Calculated properties

Formula & Method & Remark & Result \\
\hline
Al$_{3}$Sb in contact with amorphous Al$_{2}$O$_{3}$ & r²SCAN & a learned potential made the glass & electrode work function (WF) after interface cleavage 4.29 eV; unrelaxed work of separation 1.54 J m-2 \\
Ni in contact with amorphous ZrO$_{2}$ & r²SCAN & a learned potential made the glass & electrode work function (WF) after interface cleavage 4.38 eV; unrelaxed work of separation 1.94 J m-2 \\
IrTi in contact with amorphous Al$_{2}$O$_{3}$ & r²SCAN & a learned potential made the glass & electrode work function (WF) after interface cleavage 3.56 eV; unrelaxed work of separation 2.65 J m-2 \\
PtSi$_{3}$ in contact with amorphous Al$_{2}$O$_{3}$ & r²SCAN & a learned potential made the glass & electrode work function (WF) after interface cleavage 4.74 eV; unrelaxed work of separation 1.83 J m-2 \\
NiZr in contact with amorphous Al$_{2}$O$_{3}$ & r²SCAN & a learned potential made the glass & electrode work function (WF) after interface cleavage 3.41 eV; unrelaxed work of separation 3.00 J m-2 \\
LuSn in contact with amorphous HfO$_{2}$ & r²SCAN & a learned potential made the glass & electrode work function (WF) after interface cleavage 3.22 eV; unrelaxed work of separation 2.77 J m-2 \\
RhTi on amorphous ZrO2 & r²SCAN & a learned potential made the glass & electrode work function (WF) after interface cleavage 3.79 eV; unrelaxed work of separation 3.14 J m-2 \\
Tl$_{3}$Ir in contact with amorphous Al$_{2}$O$_{3}$ & r²SCAN & a learned potential made the glass & electrode work function (WF) after interface cleavage 3.44 eV; unrelaxed work of separation 0.317 J m-2 \\
Co$_{3}$Sr in contact with amorphous HfSiO$_{4}$ & r²SCAN & a learned potential made the glass & electrode work function (WF) after interface cleavage 2.53 eV; unrelaxed work of separation 1.72 J m-2 \\
AuGa in contact with amorphous ZrO$_{2}$ & r²SCAN & a learned potential made the glass & electrode work function (WF) after interface cleavage 4.34 eV; unrelaxed work of separation 1.04 J m-2 \\
Ti$_{3}$Hf in contact with amorphous HfO$_{2}$ & r²SCAN & a learned potential made the glass & electrode work function (WF) after interface cleavage 3.54 eV; unrelaxed work of separation 4.09 J m-2 \\
Ti$_{3}$Al in contact with amorphous ZrO$_{2}$ & r²SCAN & a learned potential made the glass & electrode work function (WF) after interface cleavage 3.58 eV; unrelaxed work of separation 4.19 J m-2 \\
TiW in contact with amorphous ZrO$_{2}$ & r²SCAN & a learned potential made the glass & electrode work function (WF) after interface cleavage 3.69 eV; unrelaxed work of separation 4.07 J m-2 \\
MnTi in contact with amorphous Al$_{2}$O$_{3}$ & r²SCAN & a learned potential made the glass & electrode work function (WF) after interface cleavage 3.41 eV; unrelaxed work of separation 3.14 J m-2 \\
AlZr in contact with amorphous Al$_{2}$O$_{3}$ & r²SCAN & a learned potential made the glass & electrode work function (WF) after interface cleavage 3.71 eV; unrelaxed work of separation 2.00 J m-2 \\
CoSn in contact with amorphous HfO$_{2}$ & r²SCAN & a learned potential made the glass & electrode work function (WF) after interface cleavage 4.36 eV; unrelaxed work of separation 0.429 J m-2 \\
Pt3Sn on amorphous HfO2 & r²SCAN & a learned potential made the glass & electrode work function (WF) after interface cleavage 4.90 eV; unrelaxed work of separation 1.15 J m-2 \\
Hf$_{3}$Pt in contact with amorphous ZrO$_{2}$ & r²SCAN & a learned potential made the glass & electrode work function (WF) after interface cleavage 3.64 eV; unrelaxed work of separation 4.42 J m-2 \\
NbPt in contact with amorphous Al$_{2}$O$_{3}$ & r²SCAN & a learned potential made the glass & electrode work function (WF) after interface cleavage 4.14 eV; unrelaxed work of separation 2.20 J m-2 \\
Sr$_{3}$Ru in contact with amorphous HfO$_{2}$ & r²SCAN & a learned potential made the glass & electrode work function (WF) after interface cleavage 2.62 eV \\
PdTi in contact with amorphous ZrO$_{2}$ & r²SCAN & a learned potential made the glass & electrode work function (WF) after interface cleavage 3.77 eV; unrelaxed work of separation 3.12 J m-2 \\
MgMo in contact with amorphous HfO$_{2}$ & r²SCAN & a learned potential made the glass & electrode work function (WF) after interface cleavage 3.46 eV; unrelaxed work of separation 1.85 J m-2 \\
Zr3Mo on amorphous Al2O3 & r²SCAN & a learned potential made the glass & electrode work function (WF) after interface cleavage 3.42 eV; unrelaxed work of separation 3.08 J m-2 \\
W$_{3}$Au in contact with amorphous Al$_{2}$O$_{3}$ & r²SCAN & a learned potential made the glass & electrode work function (WF) after interface cleavage 4.45 eV; unrelaxed work of separation 1.42 J m-2 \\